DFT results

Within r2SCAN meta-GGA, MgAuAs (space group F-43m) is found to have a formation energy of -0.4 eV/atom.

Y2PdCu (space group Fm-3m) was studied in DFT (PBE), where its formation energy equals -0.6 eV/atom.